At the MACE-MPA-0 (machine-learned potential) level, rhombohedral Cu₃NiTeSe₃ in R3m, No. 160 shows a cell volume per atom of 22 Å3/atom.
According to PET-OMat-S (machine-learned potential), orthorhombic La₈Au₆LiCu in Fmm2, No. 42 has a cell volume per atom of 28 Å3/atom.
At the r2SCAN level, Na2Li2NpO5 in Cm shows a cell volume per atom of 12 Å3/atom.
According to PET-OMat-S (machine-learned potential), orthorhombic SmOF in Pnma, No. 62 has a cell volume per atom of 14 Å3/atom.
According to PBEsol, tetragonal SrAg₂SbAs in P4/nmm, No. 129 has a cell volume per atom of 23 Å3/atom.
According to PBEsol, TiPtGe2 in Pmc21 has a cell volume per atom of 16 Å3/atom.
At the r2SCAN+SOC level, CaNbIr2Zn in F222 shows a cell volume per atom of 19 Å3/atom.
At the r2SCAN level, orthorhombic KRbAsOF₅ in Imm2, No. 44 shows a cell volume per atom of 16 Å3/atom.
At the PET-OMat-S+D3(BJ) (machine-learned potential) level, rhombohedral ordered In₀.₅Al₀.₅Sb in R3m, No. 160 shows a cell volume per atom of 32 Å3/atom.
According to PET-OMat-S (machine-learned potential), trigonal Ti₅Ru₇ in P-3m1, No. 164 has a cell volume per atom of 15 Å3/atom.
According to MACE-MPA-0 (machine-learned potential), tetragonal Ag₄Al in I4/m, No. 87 has a cell volume per atom of 17 Å3/atom.
According to PET-OMat-S (machine-learned potential), monoclinic ordered Mg₀.₅Hg₀.₅Se in C2/c, No. 15 (remark: doubtful: it relaxed to a cell whose proportions differ from the given one's by over 8%) has a cell volume per atom of 28 Å3/atom.
At the SG4 level, LiCuHPS4 in P1 shows a cell volume per atom of 17 Å3/atom.
According to SevenNet-l3i5 (machine-learned potential), monoclinic PtIrCu₂Al₆ in Cm, No. 8 has a cell volume per atom of 16 Å3/atom.
According to r2SCAN, monoclinic La₄GeSb in P2₁/m, No. 11 has a cell volume per atom of 33 Å3/atom.
According to HSE12s, monoclinic BaSr₂S₃ in C2/c, No. 15 has a cell volume per atom of 29 Å3/atom.
At the PBEsol level, monoclinic CaTi₂WO₈ in C2/m, No. 12 shows a cell volume per atom of 12 Å3/atom.
According to PET-OMAD-S+D3(BJ) (machine-learned potential), monoclinic Ba₂GeBi₂ in C2/m, No. 12 has a cell volume per atom of 34 Å3/atom.
According to r2SCAN, cubic AgTeF₆ in Fm-3m, No. 225 has a cell volume per atom of 20 Å3/atom.
At the PBEsol level, rhombohedral La₃CoBi in R-3m, No. 166 shows a cell volume per atom of 29 Å3/atom.
At the r2SCAN level, triclinic ordered AgGe₂As₂.₅P₀.₅ in P1, No. 1 shows a cell volume per atom of 23 Å3/atom.
At the SevenNet-l3i5+D3(BJ) (machine-learned potential) level, monoclinic Lu₂CCl₂ in C2/m, No. 12 shows a cell volume per atom of 20 Å3/atom.
At the r2SCAN level, monoclinic PdPt₃S₈ in C2/m, No. 12 shows a cell volume per atom of 18 Å3/atom.
According to PBEsol, orthorhombic AgCuAu₂Sn₂ in Immm, No. 71 has a cell volume per atom of 19 Å3/atom.